{"formula": "CsCl-type lanthanum arsenide", "xc": "GGA-PBEsol", "mean density of states in a window of roughly ±0.2 eV centred on E_F [states/eV per atom]": 0.555, "⟨v_F⟩ [10⁵ m/s]": 3.550}
{"formula": "LaYNi4Ga2", "sg": "P-6m2", "xc": "LDA+U+SOC", "mean density of states in a window of roughly ±0.2 eV centred on E_F [states/eV per atom]": 0.622}
{"formula": "Ge3Pb6C", "sg": "R3m", "xc": "LAK", "mean density of states in a window of roughly ±0.2 eV centred on E_F [states/eV per atom]": 0.227}
{"formula": "YAgAl", "sg": "P-62m", "xc": "HSE12s", "mean density of states in a window of roughly ±0.2 eV centred on E_F [states/eV per atom]": 0.519, "relative energy vs. the Imm2 polymorph [meV/atom]": 36.89}
{"formula": "tetragonal NbW8", "sg": "I4/mmm", "xc": "OFR2", "mean density of states in a window of roughly ±0.2 eV centred on E_F [states/eV per atom]": 0.413}
{"formula": "Mg2Sc2Li", "sg": "I4/mmm", "case": "+3% biaxial strain in the (100) plane", "xc": "r²SCAN", "remark": "doubtful: the average over energy may be far from the value at the Fermi level itself, and can even change the other way", "mean density of states in a window of roughly ±0.2 eV centred on E_F [states/eV per atom]": 0.935}
{"formula": "tetragonal CaPt2ZnGa", "sg": "P4/nmm", "xc": "AM05", "mean density of states in a window of roughly ±0.2 eV centred on E_F [states/eV per atom]": 0.366}
{"formula": "orthorhombic PtCuAl", "sg": "Imma", "case": "under 5 GPa pressure", "xc": "r²SCAN", "mean density of states in a window of roughly ±0.2 eV centred on E_F [states/eV per atom]": 0.358}
{"formula": "tetragonal FeNi3", "sg": "I4/mmm", "lab value": "FeNi3 (Cu3Au type, Pm-3m): ordered moment 2.97 μB (for Fe, ordered, neutron diffraction)", "xc": "HSE", "mean density of states in a window of roughly ±0.2 eV centred on E_F [states/eV per atom]": 0.306, "spin polarisation near the Fermi level [%]": -33.87, "max. atomic spin moment m_s [μ_B]": 3.401}
{"formula": "orthorhombic Yb2AgAuIn4", "sg": "Amm2", "xc": "rMS-RPBEl", "remark": "doubtful", "mean density of states in a window of roughly ±0.2 eV centred on E_F [states/eV per atom]": 0.321}
{"formula": "trigonal NbMoCdC", "sg": "P-3m1", "xc": "MS0", "mean density of states in a window of roughly ±0.2 eV centred on E_F [states/eV per atom]": 0.558}
{"formula": "cubic MgHfNi4", "sg": "F-43m", "xc": "LDA", "mean density of states in a window of roughly ±0.2 eV centred on E_F [states/eV per atom]": 0.646}
{"formula": "tetragonal HfZrAg", "sg": "I4mm", "xc": "HSE", "mean density of states in a window of roughly ±0.2 eV centred on E_F [states/eV per atom]": 0.330, "⟨v_F⟩ [10⁵ m/s]": 5.465}
{"formula": "orthorhombic Ag2Al", "sg": "Pmmn", "case": "-1% (001) biaxial strain", "xc": "MS0", "mean density of states in a window of roughly ±0.2 eV centred on E_F [states/eV per atom]": 0.307}
{"formula": "tetragonal Nb5IrGa2", "sg": "I4/mmm", "xc": "optB88-vdW", "mean density of states in a window of roughly ±0.2 eV centred on E_F [states/eV per atom]": 1.000}
{"formula": "hexagonal Co3Cu", "sg": "P-6m2", "xc": "GGA-PBEsol", "mean density of states in a window of roughly ±0.2 eV centred on E_F [states/eV per atom]": 0.986, "⟨v_F⟩ [10⁵ m/s]": 2.760, "spin polarisation near the Fermi level [%]": -65.36, "max. atomic spin moment m_s [μ_B]": 1.564}
{"formula": "trigonal CaCd5As4", "sg": "P-3m1", "xc": "LDA", "mean density of states in a window of roughly ±0.2 eV centred on E_F [states/eV per atom]": 0.182}
{"formula": "cubic InNiSb", "sg": "F-43m", "xc": "OFR2", "mean density of states in a window of roughly ±0.2 eV centred on E_F [states/eV per atom]": 0.358, "⟨v_F⟩ [10⁵ m/s]": 7.245}
{"formula": "tetragonal ScTaP2", "sg": "P4/mmm", "xc": "TPSS", "mean density of states in a window of roughly ±0.2 eV centred on E_F [states/eV per atom]": 0.484, "⟨v_F⟩ [10⁵ m/s]": 6.880}
{"formula": "monoclinic AlHfTi2N4", "sg": "P2/m", "xc": "GGA-PBEsol", "mean density of states in a window of roughly ±0.2 eV centred on E_F [states/eV per atom]": 0.371}
{"formula": "PdAuSn6", "sg": "R-3", "xc": "HSE12", "mean density of states in a window of roughly ±0.2 eV centred on E_F [states/eV per atom]": 0.332}
{"formula": "TiCrP", "sg": "P-62m", "xc": "LAK", "mean density of states in a window of roughly ±0.2 eV centred on E_F [states/eV per atom]": 0.503}
{"formula": "cubic Mn2CoIn", "sg": "F-43m", "xc": "SOGGA", "remark": "doubtful", "mean density of states in a window of roughly ±0.2 eV centred on E_F [states/eV per atom]": 0.570, "⟨v_F⟩ [10⁵ m/s]": 1.748, "spin polarisation near the Fermi level [%]": 13.24, "max. atomic spin moment m_s [μ_B]": 3.108}
{"formula": "hexagonal CsHfBr3", "sg": "P63/mmc", "case": "fixed CsHfI3 cell", "xc": "r²SCAN", "mean density of states in a window of roughly ±0.2 eV centred on E_F [states/eV per atom]": 0.573}
{"formula": "orthorhombic FeCo4Pd2Pt3", "sg": "Pmm2", "xc": "GGA-PBEsol", "mean density of states in a window of roughly ±0.2 eV centred on E_F [states/eV per atom]": 1.079, "spin polarisation near the Fermi level [%]": -66.35, "max. atomic spin moment m_s [μ_B]": 2.909}
{"formula": "L12 Pt3Ga", "case": "shear strain of +2.25% between the [110] and [001] directions", "xc": "mBEEF", "mean density of states in a window of roughly ±0.2 eV centred on E_F [states/eV per atom]": 0.537, "⟨v_F⟩ [10⁵ m/s]": 3.773, "E(ε) − E(0) [meV/atom]": 2.732, "τ [GPa]": 2.721}
{"formula": "cubic indium", "sg": "Pm-3n", "xc": "HSE", "mean density of states in a window of roughly ±0.2 eV centred on E_F [states/eV per atom]": 0.432}
{"formula": "MoReS4", "case": "freestanding sheet", "xc": "r²SCAN", "mean density of states in a window of roughly ±0.2 eV centred on E_F [states/eV per atom]": 0.559}
{"formula": "V6PdPt", "sg": "Pm-3", "xc": "HSE03", "mean density of states in a window of roughly ±0.2 eV centred on E_F [states/eV per atom]": 1.055}
{"formula": "ZrTiSe2Te2", "sg": "P3m1", "xc": "rev-vdW-DF2", "mean density of states in a window of roughly ±0.2 eV centred on E_F [states/eV per atom]": 0.357}
{"formula": "trigonal TiMoTaSe6", "sg": "P3m1", "xc": "HSE", "mean density of states in a window of roughly ±0.2 eV centred on E_F [states/eV per atom]": 0.352}
{"formula": "Mg3Au2Zn", "sg": "Cmmm", "xc": "WC", "mean density of states in a window of roughly ±0.2 eV centred on E_F [states/eV per atom]": 0.261}